At the r2SCAN+rVV10 level, GdYSi4 (I-4m2) (remark: doubtful: it includes the strain energy of another functional's geometry) shows a formation energy of -0.6 eV per atom.

At the PET-MAD-S 1.6 (machine-learned potential) level, In4Al3P7 (R3m) shows a volume of 23 Å³ per atom.